hexagonal Hf5 N1 Si3 [P6₃/mcm]
functional: r2SCAN
formation energy per atom: -1.10 eV per atom

monoclinic Ba1 S3 Sn2 [P2₁/m]
functional: r²SCAN+rVV10
formation energy per atom: -1.20 eV per atom

orthorhombic As2 Ca1 Rh5 [Immm]
functional: r2SCAN
formation energy per atom: -0.56 eV per atom

milotaite (PdSbSe)
functional: LDA
formation energy per atom: -0.46 eV per atom

monoclinic B2 Ca1 K3 O6 [C2/m]
functional: r2SCAN
formation energy per atom: -2.40 eV per atom

cristobalite-type BPO4 [I-4]
functional: HSE06
formation energy per atom: -2.42 eV per atom

orthorhombic Ac2 Hg2 Sn3 [Cmmm]
functional: r2SCAN
formation energy per atom: -0.53 eV per atom

tetragonal Cu2 O2 S2 Sr2 Zn1 [I4/mmm]
functional: PBEsol
formation energy per atom: -1.52 eV per atom